First-principles data

| Formula | Space group | Method | Computed band gap [eV] | measured |
|---|---|---|---|---|
| HfSiO4 | I41/amd, no. 141 | DD-RSH-CAM with spin-orbit coupling | 8.95 | HfSiO4 (amorphous): band gap 6.0 eV |